compound  symmetry  functional  net magnetization [Bohr magnetons per atom]
YbIrSi  Pnma, No. 62  r2SCAN  0.00
TlCuPuS3  Cmcm, No. 63  r2SCAN  0.67
Sc11Pd4In9  Cmmm, No. 65  r2SCAN  0.03
Na2LiFeN2  Ibam  r2SCAN+rVV10  0.00
Ta3Mn2Rh  P4/mmm  r2SCAN  0.00
Ta5Mn4Fe  P4/mmm, No. 123  r2SCAN  0.08
K4La3NpTe8  R-3m, No. 166  r2SCAN+rVV10  0.25
LaV4Fe8  I4/mmm, No. 139  r2SCAN  0.84